Computed values

| compound | space group | theory | result |
|---|---|---|---|
| Mo2NiO7 | C2/c | PET-OMat, harmonic, on a structure that the potential relaxed and DFT didn't | lowest optical phonon at Γ (negative if imaginary) by a learned potential 102 cm⁻¹; highest phonon at Γ without the LO shift by a learned potential 894 cm⁻¹; lowest phonon among the waves that double the cell (negative if imaginary) by a learned potential 58 cm⁻¹; most imaginary phonon (negative, or 0 if there is none) by a learned potential 0 cm⁻¹; top of the phonon spectrum by a learned potential 919 cm⁻¹; mean phonon frequency by a learned potential 374 cm⁻¹ |
| Ir2Th5H8O6 | I4/mmm | r2SCAN+rVV10 | bulk modulus 167 GPa |
| Pd3In | P63/mmc | r²SCAN | bulk modulus 160 GPa |
| Li(CF4)2(PF6) | P-1 | r2SCAN+rVV10 | energy of formation -2.4 eV/atom |
| Ti3Mg3O8 | C2/m | r2SCAN+U | net moment 0.0 μB/atom |
| Ra2SiO4 | C2/m | r²SCAN | net moment 0.0 μB/atom |
| Zr2TiCo3NiSn3 | P3m1 | GGA-PBEsol | bulk modulus 153 GPa |
| Zr5O3 | C2 | r²SCAN | net moment 0.0 μB/atom |